Relaxed structures from a DFT study of B on Se's site in MgZn7Se8 (F-43m)

They can include metastable forms and reference structures, such as a clean host or a free molecule. Learned potentials proposed many of the starting structures, and made any amorphous part.

A periodic cell (BMg4Se31Zn28, charge +1, atomic moments summing to 1.2 μB), relaxed in r2SCAN with forces of up to 0.11 eV/Å left:
64
Lattice="0 11.4043 0 -11.4043 0 0 0 0 11.4043" pbc="T T T"
Mg -0.039 0.011 0.005
Zn -11.334 5.632 0.037
Zn -8.593 8.54 0.019
Zn -6.003 0.284 0.295
Se -4.245 1.431 1.428
Se -7.17 4.237 1.438
Se -1.431 4.277 1.434
Se -4.234 7.154 1.429
Se -1.522 9.947 1.445
Se -9.953 1.448 1.454
Se -10.008 7.136 1.466
Se -7.11 9.928 1.454
Zn -5.723 2.837 2.834
Zn -0.021 2.833 2.845
Zn -8.583 5.69 2.828
Zn -8.58 11.384 2.846
Zn -2.842 5.734 2.856
Zn -0.111 8.541 2.885
Zn -5.598 8.554 2.884
Zn -2.876 11.347 2.932
Se -7.176 1.447 4.228
Se -9.956 4.233 4.234
Se -7.137 7.154 4.247
Se -10.004 9.965 4.219
Se -1.438 1.432 4.279
Se -4.274 4.262 4.26
Se -1.566 7.189 4.338
Se -4.201 9.87 4.362
Zn -6.034 5.393 5.404
Zn -11.345 0.037 5.64
Zn -8.587 2.822 5.696
Zn -2.842 2.854 5.737
Mg -0.042 5.686 5.678
Zn -8.642 8.543 5.67
Mg -5.709 11.388 5.686
Zn -2.923 8.457 6.055
Se -10.013 1.468 7.139
Se -9.961 7.135 7.138
Se -7.256 9.959 7.098
Se -1.243 10.001 7.079
Se -4.234 1.429 7.154
Se -7.143 4.238 7.161
Se -1.569 4.348 7.183
B -3.852 7.986 7.976
Zn -5.983 8.335 8.316
Zn -2.733 11.379 8.417
Zn -8.593 0.021 8.549
Zn -0.112 2.889 8.537
Zn -8.636 5.667 8.55
Zn -2.916 6.07 8.458
Zn -5.596 2.879 8.566
Zn -11.324 8.577 8.582
Se -3.973 9.437 9.432
Se -7.103 1.45 9.937
Se -1.523 1.451 9.939
Se -4.191 4.368 9.864
Se -7.248 7.108 9.947
Se -9.996 4.212 9.965
Se -1.24 7.082 10.01
Se -9.915 9.986 9.986
Zn -8.576 2.834 11.395
Zn -2.876 2.929 11.353
Mg -5.705 5.693 11.375
Zn -2.737 8.42 11.383

A periodic cell (BMg4Se31Zn28, charge +3), relaxed in r2SCAN:
64
Lattice="0 11.4043 0 -11.4043 0 0 0 0 11.4043" pbc="T T T"
Zn -5.684 0.037 0.035
Zn -8.538 2.86 0.038
Zn -11.367 5.716 0.037
Zn -2.863 8.535 0.058
Zn -2.556 2.577 0.314
Zn -8.82 8.844 0.312
Se -9.959 1.446 1.415
Se -7.118 4.282 1.422
Se -4.256 7.146 1.448
Se -1.437 9.967 1.41
Se -4.308 1.48 1.481
Se -1.44 4.336 1.457
Se -9.924 7.096 1.479
Se -7.065 9.967 1.456
Zn -8.574 0.004 2.824
Zn -2.827 0.011 2.82
Zn -11.4 2.83 2.825
Zn -11.392 8.578 2.819
Zn -5.714 2.972 2.932
Zn -8.433 5.686 2.925
Zn -2.947 5.691 2.901
Zn -5.711 8.459 2.897
Se -7.164 1.459 4.163
Se -9.944 4.24 4.163
Se -1.454 7.161 4.192
Se -4.242 9.95 4.193
Se -1.428 1.431 4.264
Se -9.972 9.976 4.263
Se -4.335 4.385 4.414
Se -7.023 7.071 4.404
Zn -2.481 8.923 5.375
Mg -5.65 0.079 5.614
Zn -8.662 2.743 5.554
Zn -2.867 2.876 5.646
Mg -11.325 5.753 5.614
Zn -8.528 8.536 5.642
Zn -11.388 0.016 5.681
Zn -5.608 5.809 6.082
Se -7.294 4.112 7.047
Se -1.332 4.214 7.035
Se -7.188 10.069 7.034
Se -9.988 1.414 7.121
Se -4.208 1.47 7.124
Se -9.932 7.194 7.123
Se -1.393 10.009 7.178
B -5.504 5.912 8.164
Zn -5.868 2.671 8.381
Zn -8.737 5.533 8.382
Zn -2.879 0.036 8.535
Zn -8.526 0.069 8.529
Zn -11.331 2.877 8.53
Zn -11.365 8.524 8.534
Zn -2.339 5.447 8.73
Zn -5.955 9.06 8.729
Se -4.483 4.596 9.38
Se -6.818 6.922 9.387
Se -1.475 1.523 9.886
Se -9.879 9.926 9.887
Se -7.118 1.419 10.019
Se -9.983 4.282 10.023
Se -1.373 7.173 10.014
Se -4.229 10.024 10.015
Mg -11.39 0.011 11.308
Mg -5.678 5.724 11.381

A periodic cell (BMg4Se31Zn28, charge -2, atomic moments summing to 0.6 μB), relaxed in r2SCAN:
64
Lattice="0 11.4043 0 -11.4043 0 0 0 0 11.4043" pbc="T T T"
Zn -8.529 2.873 0.01
Mg -0.002 11.4 0.009
Se -4.274 1.429 1.42
Se -7.122 4.282 1.434
Se -1.442 4.299 1.433
Se -9.974 7.13 1.421
Se -4.248 7.156 1.448
Se -1.481 9.925 1.426
Se -7.103 9.959 1.434
Se -9.933 1.469 1.459
Zn -0.02 2.865 2.841
Zn -8.537 11.382 2.843
Zn -5.665 2.898 2.866
Zn -8.505 5.738 2.867
Zn -2.873 5.721 2.91
Zn -5.679 8.531 2.912
Zn -0.04 8.525 2.857
Zn -2.88 11.365 2.857
Se -7.154 1.476 4.216
Se -9.926 4.248 4.216
Se -1.422 1.413 4.256
Se -4.314 4.325 4.341
Se -7.074 7.087 4.341
Se -1.494 7.202 4.285
Se -4.199 9.91 4.286
Se -9.988 9.98 4.258
Zn -8.546 2.854 5.705
Zn -2.861 2.856 5.669
Mg -0.008 5.713 5.672
Zn -8.543 8.54 5.669
Mg -5.688 11.396 5.672
Zn -0.012 11.389 5.718
Zn -3.022 8.381 6.073
Zn -5.541 5.865 6.163
Se -9.972 1.426 7.126
Se -1.411 4.19 7.122
B -4.25 7.152 7.141
Se -7.208 9.989 7.119
Se -1.404 9.998 7.148
Se -4.234 1.449 7.159
Se -7.155 4.248 7.16
Se -9.952 7.167 7.158
Zn -3.035 5.812 8.095
Zn -5.589 8.367 8.098
Zn 0 2.84 8.571
Zn -5.679 2.862 8.579
Zn -8.539 5.722 8.579
Zn -0.033 8.541 8.583
Zn -8.557 11.397 8.57
Zn -2.86 11.369 8.585
Se -4.179 4.28 9.87
Se -1.477 7.075 9.91
Se -7.121 7.22 9.872
Se -4.328 9.925 9.91
Se -7.119 1.422 9.991
Se -1.464 1.46 9.966
Se -9.98 4.284 9.991
Se -9.941 9.937 9.965
Mg -5.671 5.728 11.309
Zn -2.876 8.527 11.331
Zn -2.884 2.887 11.388
Zn -0.042 5.736 11.38
Zn -8.515 8.518 11.388
Zn -5.668 11.36 11.381

A periodic cell (BMg4Se31Zn28, atomic moments summing to 0.6 μB), relaxed in r2SCAN:
64
Lattice="0 11.4043 0 -11.4043 0 0 0 0 11.4043" pbc="T T T"
Zn -8.553 2.851 0.002
Zn -2.838 2.875 0.001
Mg -5.715 5.689 0.018
Zn -8.529 8.564 0.001
Zn -2.811 8.592 0.019
Se -4.258 1.422 1.412
Se -1.409 4.292 1.429
Se -9.982 7.144 1.413
Se -4.23 7.174 1.435
Se -7.113 9.994 1.428
Se -9.928 1.476 1.484
Se -7.169 4.235 1.485
Se -1.425 9.98 1.472
Zn -5.693 2.817 2.833
Zn -8.587 5.71 2.834
Zn -2.816 5.761 2.831
Zn -5.644 8.588 2.83
Zn -8.53 0.012 2.873
Zn -2.833 0.009 2.877
Zn -11.391 2.874 2.873
Zn -11.396 8.569 2.876
Se -1.467 7.203 4.245
Se -4.202 9.937 4.243
Se -7.135 1.461 4.274
Se -1.408 1.453 4.294
Se -9.944 4.27 4.275
Se -4.233 4.271 4.253
Se -7.133 7.171 4.254
Se -9.952 9.995 4.293
Zn -6.014 5.39 5.379
Zn -11.388 0.016 5.72
Zn -8.579 2.825 5.714
Mg -0.054 5.718 5.717
Mg -5.687 11.351 5.716
Zn -2.817 2.859 5.759
Zn -2.97 8.436 5.828
Zn -8.545 8.588 5.758
Se -1.407 9.998 7.119
Se -9.97 1.434 7.159
Se -4.238 1.452 7.16
Se -7.135 4.269 7.16
Se -1.552 4.339 7.22
Se -9.953 7.167 7.16
Se -7.064 9.852 7.22
B -3.917 7.484 7.361
Zn -0.042 2.9 8.538
Zn -3.103 5.914 8.541
Zn -5.489 8.302 8.54
Zn -8.504 11.362 8.538
Zn -5.668 2.826 8.579
Zn -8.579 5.737 8.578
Zn -0.005 8.584 8.554
Zn -2.821 11.401 8.554
Se -1.45 1.481 9.947
Se -9.922 9.952 9.946
Se -7.123 1.421 9.979
Se -9.982 4.281 9.98
Se -4.25 4.255 9.954
Se -7.149 7.154 9.953
Se -1.441 7.158 9.966
Se -4.245 9.963 9.966
Mg -11.377 0.025 11.399
Zn -0.015 5.72 11.383
Zn -5.684 11.388 11.383

A periodic cell (BMg4Se31Zn28, atomic moments summing to 1.8 μB), relaxed in r2SCAN with forces of up to 0.13 eV/Å left:
64
Lattice="0 11.4043 0 -11.4043 0 0 0 0 11.4043" pbc="T T T"
Se -4.279 1.427 1.426
Se -7.156 4.248 1.449
Se -1.431 4.276 1.428
Se -9.976 7.123 1.424
Se -7.126 9.972 1.428
Se -9.946 1.457 1.457
Se -4.248 7.155 1.464
Se -1.468 9.935 1.454
Zn -0.01 2.835 2.861
Zn -5.709 2.871 2.87
Zn -8.533 5.694 2.87
Zn -2.86 5.695 2.87
Zn -5.706 8.542 2.871
Zn -0.027 8.543 2.873
Zn -8.568 11.392 2.86
Zn -2.859 11.376 2.875
Se -7.163 1.458 4.243
Se -9.946 4.242 4.244
Se -1.44 1.423 4.289
Se -4.28 4.305 4.314
Se -7.096 7.121 4.314
Se -1.507 7.164 4.283
Se -4.24 9.897 4.284
Se -9.981 9.963 4.289
Zn -8.533 2.871 5.711
Zn -2.857 2.861 5.717
Mg -0.004 5.707 5.696
Zn -8.541 8.545 5.716
Mg -5.698 11.4 5.696
Zn -0.025 11.379 5.71
Zn -5.556 5.845 5.829
Zn -3.004 8.4 5.842
Se -9.977 1.426 7.127
Se -7.082 4.321 7.113
B -4.285 7.118 7.136
Se -1.47 9.934 7.121
Se -4.246 1.455 7.162
Se -1.492 4.286 7.16
Se -9.949 7.159 7.162
Se -7.119 9.911 7.16
Zn -2.982 5.843 8.403
Zn -5.559 8.422 8.403
Zn -5.695 2.875 8.546
Zn -0.025 2.872 8.548
Zn -8.529 5.708 8.545
Zn -0.023 8.542 8.549
Zn -8.532 11.38 8.549
Zn -2.861 11.381 8.549
Se -1.469 1.458 9.932
Se -4.227 4.29 9.896
Se -1.464 7.12 9.943
Se -7.114 7.176 9.895
Se -9.946 9.934 9.932
Se -4.281 9.94 9.943
Se -7.118 1.43 9.964
Se -9.974 4.285 9.963
Zn -8.556 2.848 11.398
Zn -2.861 2.871 11.38
Mg -5.697 5.707 11.384
Zn -0.021 5.695 11.385
Zn -8.533 8.542 11.38
Zn -2.865 8.537 11.397
Zn -5.707 11.383 11.386
Mg -0.003 11.4 11.397

A periodic cell (BMg4Se31Zn28, charge +2, atomic moments summing to 0.6 μB), relaxed in r2SCAN:
64
Lattice="0 11.4043 0 -11.4043 0 0 0 0 11.4043" pbc="T T T"
Mg -0.043 0.013 0.004
Zn -11.33 5.605 0.038
Zn -2.719 8.369 0.03
Zn -8.648 8.532 0.068
Zn -6.048 0.328 0.341
Se -9.957 1.446 1.449
Se -4.255 1.437 1.434
Se -7.179 4.23 1.445
Se -1.441 4.272 1.425
Se -4.256 7.155 1.429
Se -1.533 9.95 1.433
Se -10.039 7.12 1.478
Se -7.118 9.922 1.453
Zn -5.727 2.841 2.843
Zn -0.018 2.832 2.836
Zn -8.587 5.686 2.83
Zn -2.849 5.729 2.834
Zn -8.582 11.393 2.843
Zn -5.614 8.555 2.889
Zn -0.108 8.552 2.873
Zn -2.878 11.353 2.923
Se -7.182 1.448 4.228
Se -9.954 4.225 4.225
Se -7.138 7.149 4.249
Se -9.992 9.953 4.21
Se -1.44 1.428 4.271
Se -4.263 4.26 4.253
Se -1.536 7.166 4.297
Se -4.198 9.864 4.363
Zn -6.057 5.351 5.371
Zn -11.326 0.041 5.603
Mg -5.699 0.001 5.671
Zn -8.591 2.823 5.692
Zn -2.84 2.842 5.729
Mg -0.026 5.68 5.669
Zn -8.642 8.519 5.663
Zn -2.834 8.474 5.931
Se -4.254 1.442 7.149
Se -10.038 1.478 7.125
Se -9.96 7.138 7.138
Se -7.296 10.017 7.082
Se -1.226 10.006 7.086
Se -7.147 4.235 7.161
Se -1.536 4.314 7.164
B -3.44 7.937 7.929
Zn -2.72 0.031 8.36
Zn -8.653 0.065 8.547
Zn -0.108 2.876 8.545
Zn -8.648 5.654 8.521
Zn -2.861 5.935 8.469
Zn -5.614 2.881 8.571
Zn -11.286 8.584 8.583
Zn -6.27 8.738 8.738
Se -3.962 9.308 9.284
Se -7.115 1.449 9.935
Se -1.534 1.439 9.938
Se -4.194 4.363 9.865
Se -9.993 4.208 9.959
Se -7.295 7.075 10.006
Se -1.237 7.09 9.996
Se -9.91 9.988 9.995
Zn -8.582 2.835 11.402
Zn -2.877 2.914 11.357
Mg -5.699 5.67 11.399

A periodic cell (BMg4Se31Zn28, charge +3), relaxed in r2SCAN:
64
Lattice="0 11.4043 0 -11.4043 0 0 0 0 11.4043" pbc="T T T"
Mg -0.008 0.008 0.006
Zn -8.592 2.832 0.008
Mg -5.737 5.667 0.001
Zn -5.846 0.111 0.092
Zn -2.909 2.818 0.055
Zn -8.501 8.514 0.08
Zn -11.101 5.343 0.315
Se -1.484 4.256 1.444
Se -9.999 7.125 1.43
Se -4.258 7.149 1.38
Se -1.499 9.9 1.366
Se -4.314 1.412 1.464
Se -9.971 1.458 1.473
Se -7.204 4.23 1.455
Se -7.141 9.971 1.479
Zn -5.76 2.82 2.84
Zn -2.891 5.73 2.806
Zn -5.692 8.524 2.81
Zn -0.089 8.534 2.811
Zn -2.88 11.323 2.809
Zn -0.032 2.811 2.874
Zn -8.592 5.672 2.852
Zn -8.595 11.4 2.87
Se -7.194 1.443 4.247
Se -1.499 1.385 4.229
Se -9.977 4.222 4.237
Se -4.281 4.264 4.236
Se -7.162 7.14 4.241
Se -1.498 7.127 4.19
Se -10.041 9.928 4.231
Se -4.251 9.865 4.233
Zn -6.09 5.329 5.344
Zn -11.396 0.035 5.552
Zn -3.007 8.358 5.627
Mg -5.699 11.373 5.648
Zn -8.612 2.805 5.685
Zn -2.904 2.788 5.665
Mg -0.036 5.705 5.654
Zn -8.623 8.524 5.667
Se -10.036 1.389 7.097
Se -4.276 1.438 7.13
Se -7.184 4.236 7.143
Se -1.459 4.171 7.075
Se -9.969 7.14 7.133
Se -7.24 9.966 7.081
Se -1.243 10.205 7.448
B -2.347 8.541 7.521
Zn -8.588 0.033 8.525
Zn -5.739 2.79 8.517
Zn -0.034 2.792 8.518
Zn -8.592 5.71 8.518
Zn -11.086 8.635 8.609
Zn -2.956 0.185 8.695
Zn -2.685 5.322 8.702
Zn -6.132 8.927 8.866
Se -1.957 7.567 9.234
Se -4.304 4.181 9.95
Se -10.003 4.255 9.916
Se -7.194 7.118 9.939
Se -7.19 1.456 9.957
Se -1.469 1.525 10.011
Se -4.435 10.151 10.003
Se -9.819 9.973 10.065
Zn -3.077 8.714 11.396

A periodic cell (BMg4Se31Zn28, charge +3), relaxed in r2SCAN:
64
Lattice="0 11.4043 0 -11.4043 0 0 0 0 11.4043" pbc="T T T"
Zn -8.547 2.819 0.004
Zn -2.823 2.833 0.031
Zn -11.38 5.663 0.029
Mg -5.663 5.736 0.05
Zn -8.468 8.523 0.05
Zn -2.883 8.537 0.08
Zn -5.682 11.341 0.054
Se -4.277 1.421 1.445
Se -7.145 4.237 1.412
Se -9.959 7.106 1.395
Se -9.96 1.451 1.452
Se -1.416 4.258 1.458
Se -1.456 9.911 1.5
Se -7.091 9.962 1.518
Se -4.23 7.178 1.573
Zn -2.526 0.309 2.598
Zn -8.567 0.029 2.842
Zn -5.671 2.923 2.812
Zn -8.665 5.556 2.76
Zn -11.339 8.523 2.817
Zn -11.395 2.818 2.875
Zn -2.822 5.684 2.869
Zn -5.882 8.359 2.866
Se -7.167 1.558 4.144
Se -7.314 6.98 4.247
Se -1.36 7.108 4.232
Se -10.008 9.989 4.225
Se -9.955 4.175 4.274
Se -4.236 4.28 4.313
Se -1.414 1.417 4.371
Se -4.66 9.256 5.058
Zn -6.079 5.309 5.415
Mg -5.658 0.211 5.552
Zn -8.728 8.455 5.587
Zn -2.389 8.699 5.604
Zn -8.559 2.804 5.736
Mg -11.33 5.674 5.749
Zn -11.337 11.378 5.74
Zn -2.882 2.827 5.78
B -5.663 9.038 6.768
Se -7.331 10.134 6.818
Se -9.933 1.377 7.168
Se -4.215 1.404 7.205
Se -7.14 4.205 7.217
Se -1.417 4.203 7.164
Se -9.907 7.138 7.216
Se -1.331 9.999 7.241
Zn -11.349 2.805 8.581
Zn -5.674 2.77 8.589
Zn -8.521 5.695 8.625
Zn -11.325 8.51 8.613
Zn -2.835 11.386 8.643
Zn -8.575 0.004 8.684
Zn -5.497 8.423 8.663
Zn -2.476 5.333 8.941
Se -7.083 7.17 9.947
Se -7.084 1.369 10.027
Se -1.433 1.453 9.972
Se -4.261 4.21 9.991
Se -9.961 4.261 9.992
Se -1.412 7.149 10.041
Se -9.883 9.883 10.005
Se -4.232 9.961 10.059
Mg -11.377 11.364 11.401

A periodic cell (BMg4Se31Zn28, charge +2, atomic moments summing to 0.6 μB), relaxed in r2SCAN:
64
Lattice="0 11.4043 0 -11.4043 0 0 0 0 11.4043" pbc="T T T"
Zn -8.522 2.822 0.035
Zn -11.345 5.691 0.04
Mg -5.748 5.747 0.018
Zn -8.577 8.644 0.01
Zn -2.862 8.565 0.033
Zn -2.547 2.546 0.342
Se -9.954 1.431 1.431
Se -9.873 7.109 1.399
Se -7.071 9.951 1.391
Se -1.436 9.966 1.425
Se -4.319 1.459 1.48
Se -7.103 4.223 1.465
Se -1.459 4.335 1.462
Se -4.239 7.146 1.452
Zn -2.832 0.012 2.826
Zn -0.007 2.826 2.818
Zn -11.336 8.567 2.763
Zn -8.548 11.367 2.798
Zn -8.457 5.686 2.885
Zn -2.975 5.673 2.945
Zn -5.692 8.509 2.865
Zn -5.671 2.972 3.008
Se -9.953 4.23 4.148
Se -7.147 1.415 4.172
Se -1.409 7.149 4.157
Se -9.982 9.986 4.249
Se -4.247 9.969 4.218
Se -1.439 1.439 4.268
Se -7.076 7.131 4.349
Se -4.373 4.446 4.516
Zn -2.47 8.895 5.333
Zn -8.678 2.704 5.535
Mg -11.331 5.727 5.63
Mg -5.68 0.055 5.699
Zn -2.888 2.886 5.662
Zn -8.534 8.593 5.664
Zn -0.012 11.399 5.678
Zn -5.936 5.959 6.231
Se -7.385 4.114 7.014
Se -9.965 1.338 7.107
Se -1.328 4.194 7.077
Se -9.924 7.174 7.11
Se -7.09 9.938 7.129
Se -4.222 1.504 7.173
Se -1.421 9.982 7.161
B -5.549 6.482 8.333
Zn -5.83 2.863 8.382
Zn -5.519 8.573 8.367
Zn -8.449 0.005 8.532
Zn -11.317 2.794 8.52
Zn -8.73 5.531 8.465
Zn -11.326 8.537 8.514
Zn -2.898 0.009 8.56
Zn -2.334 5.519 8.724
Se -4.583 4.924 9.261
Se -7.183 6.996 9.724
Se -1.478 1.488 9.907
Se -9.883 9.951 9.883
Se -7.067 1.465 9.974
Se -10.017 4.203 10.03
Se -1.324 7.192 10.033
Se -4.256 9.953 9.959
Mg -11.375 11.39 11.332
Zn -5.677 0.002 11.373

A periodic cell (BMg4Se31Zn28, charge +1), relaxed in r2SCAN with forces of up to 0.10 eV/Å left:
64
Lattice="0 11.4043 0 -11.4043 0 0 0 0 11.4043" pbc="T T T"
Zn -5.708 0 0.016
Zn -8.569 2.87 0.018
Zn -2.814 8.517 0
Se -10.003 7.122 1.349
Se -4.244 1.423 1.42
Se -7.146 9.984 1.429
Se -1.452 9.973 1.431
Se -9.943 1.478 1.479
Se -7.148 4.299 1.453
Se -1.482 4.293 1.473
Se -4.229 7.176 1.483
Zn -6.011 2.538 2.541
Zn -8.656 5.71 2.817
Zn -5.689 8.582 2.834
Zn -11.298 8.652 2.768
Zn -8.567 0.014 2.872
Zn -0.038 2.845 2.86
Zn -2.724 5.89 2.893
Zn -2.844 11.363 2.89
Se -9.938 4.211 4.226
Se -7.233 7.189 4.224
Se -1.229 7.266 4.178
Se -4.212 9.883 4.248
Se -7.151 1.454 4.303
Se -1.493 1.471 4.295
Se -9.978 10.047 4.295
Se -3.913 4.997 4.968
Zn -6.195 5.513 5.532
Zn -8.648 2.81 5.728
Mg -11.36 5.704 5.688
Zn -2.983 8.269 5.693
Zn -8.645 8.575 5.731
Mg -5.604 11.391 5.686
Zn -0.108 11.376 5.721
Zn -2.734 2.894 5.882
B -3.581 6.439 6.426
Se -10.012 1.364 7.138
Se -1.525 9.908 7.08
Se -7.147 9.963 7.119
Se -4.237 1.493 7.169
Se -7.233 4.22 7.205
Se -9.972 7.191 7.197
Se -1.274 4.227 7.253
Zn -3.1 5.687 8.279
Zn -2.818 0.003 8.511
Zn -11.323 2.811 8.636
Zn -5.701 2.817 8.599
Zn -8.643 5.729 8.585
Zn -0.11 8.551 8.573
Zn -8.581 11.385 8.554
Zn -5.993 8.862 8.865
Se -4.229 4.233 9.906
Se -1.554 7.073 9.898
Se -9.963 9.919 9.923
Se -7.154 1.414 9.994
Se -1.458 1.448 9.955
Se -9.982 4.298 10.046
Se -7.152 7.123 9.966
Se -4.249 10.007 9.994
Mg -11.376 0.01 11.395
Zn -2.834 2.888 11.377
Mg -5.611 5.697 11.396
Zn -0.122 5.724 11.37
Zn -8.58 8.553 11.397

A periodic cell (BMg4Se31Zn28, atomic moments summing to 0.6 μB), relaxed in r2SCAN:
64
Lattice="0 11.4043 0 -11.4043 0 0 0 0 11.4043" pbc="T T T"
Zn -5.718 0.023 0.037
Zn -8.579 2.862 0.017
Mg -5.681 5.7 0.015
Zn -8.593 8.549 0.034
Zn -2.837 8.497 0.01
Se -4.288 1.439 1.44
Se -1.436 4.274 1.407
Se -9.99 7.111 1.429
Se -7.135 9.973 1.433
Se -1.47 9.95 1.427
Se -9.956 1.456 1.462
Se -7.169 4.255 1.459
Se -4.251 7.163 1.484
Zn -0.015 2.857 2.847
Zn -0.017 8.564 2.827
Zn -2.867 11.379 2.848
Zn -5.723 2.871 2.87
Zn -8.526 5.714 2.889
Zn -2.823 5.707 2.865
Zn -5.724 8.543 2.895
Zn -8.571 11.398 2.861
Se -7.177 1.463 4.247
Se -9.954 4.252 4.236
Se -1.458 7.193 4.223
Se -4.228 9.927 4.24
Se -1.424 1.409 4.256
Se -4.266 4.288 4.285
Se -9.984 9.964 4.273
Se -7.065 7.086 4.365
Mg -5.668 0.008 5.67
Zn -2.843 2.829 5.673
Zn -8.575 2.862 5.702
Mg -0.034 5.712 5.685
Zn -8.581 8.499 5.681
Zn -0.029 11.375 5.705
Zn -3.009 8.402 5.8
Zn -5.52 5.718 5.927
B -3.941 6.886 6.789
Se -10.013 1.442 7.119
Se -1.502 4.249 7.144
Se -7.133 4.269 7.138
Se -7.198 9.975 7.123
Se -1.467 9.964 7.099
Se -4.258 1.475 7.159
Se -9.982 7.168 7.168
Zn -3.163 5.684 8.333
Zn -2.837 0.02 8.506
Zn -8.596 5.681 8.514
Zn -8.611 0.03 8.556
Zn -5.737 2.836 8.576
Zn -0.032 2.879 8.553
Zn -0.1 8.532 8.563
Zn -6.023 8.876 8.864
Se -1.468 1.462 9.937
Se -4.273 4.221 9.947
Se -1.549 7.061 9.898
Se -9.965 9.913 9.923
Se -7.157 1.417 9.994
Se -9.993 4.286 9.981
Se -7.196 7.13 9.955
Se -4.256 10.001 9.993
Mg -11.401 -0.001 11.385
Zn -2.867 2.843 11.398
Zn -0.058 5.726 11.366

A periodic cell (BMg4Se31Zn28, charge +2, atomic moments summing to 0.6 μB), relaxed in r2SCAN:
64
Lattice="0 11.4043 0 -11.4043 0 0 0 0 11.4043" pbc="T T T"
Zn -8.594 2.862 0.008
Mg -11.395 11.38 0.007
Zn -5.874 0.119 0.122
Zn -2.894 2.808 0.074
Zn -11.096 5.382 0.316
Se -7.185 4.269 1.433
Se -9.932 7.165 1.374
Se -4.277 7.155 1.416
Se -1.477 9.88 1.4
Se -4.314 1.426 1.494
Se -9.979 1.47 1.471
Se -1.476 4.286 1.455
Se -7.203 9.972 1.465
Zn -5.744 2.875 2.841
Zn -8.596 5.681 2.84
Zn -2.89 5.759 2.833
Zn -5.733 8.54 2.809
Zn -0.041 8.528 2.829
Zn -2.881 11.305 2.816
Zn -0.046 2.812 2.883
Zn -8.633 11.397 2.888
Se -1.512 1.385 4.244
Se -7.208 1.48 4.221
Se -9.99 4.231 4.243
Se -1.506 7.158 4.244
Se -4.282 9.88 4.23
Se -4.276 4.292 4.274
Se -7.176 7.135 4.26
Se -10.041 9.931 4.295
Zn -6.098 5.337 5.386
Mg -5.736 0.004 5.637
Zn -0.066 0.001 5.606
Zn -8.663 2.768 5.7
Zn -2.913 2.791 5.692
Mg -0.021 5.723 5.694
Zn -3.083 8.343 5.667
Zn -8.56 8.569 5.739
Se -10.037 1.305 7.136
Se -4.302 1.459 7.146
Se -7.235 4.229 7.148
Se -1.434 4.153 7.099
Se -7.078 9.903 7.136
Se -9.969 7.173 7.159
Se -1.62 10.043 7.322
B -3.045 8.428 7.746
Zn -5.169 8.787 8.284
Zn -11.367 2.81 8.545
Zn -5.79 2.78 8.521
Zn -11.326 8.649 8.492
Zn -8.522 11.306 8.537
Zn -8.469 5.851 8.575
Zn -2.94 0.213 8.728
Zn -2.684 5.229 8.768
Se -2.062 7.485 9.294
Se -6.904 7.299 9.724
Se -9.948 4.333 9.914
Se -7.228 1.435 9.972
Se -1.417 1.546 10.021
Se -4.348 4.129 9.991
Se -9.921 9.901 9.971
Se -4.379 10.245 10.124
Mg -5.769 5.749 11.345
Zn -8.386 8.514 11.274
Zn -3.042 8.669 11.385
